Stillinger-Weber (force field) gives ordered Cd<sub>0.25</sub>Zn<sub>0.75</sub>S (P3m1) ([1-100] axis strained uniaxially by +1.2%) an elastic strain energy of 0.911 meV atom⁻¹ and a uniaxial stress (tension positive) of 1.178 GPa.